* Nb₂Si₂Ta (P4/mbm): r2SCAN+D3(BJ)-ATM energy of formation -0.72 eV/atom
* BeMgSn2P4 (I-42m): DFT-r2SCAN mean electron mass 0.17 m_e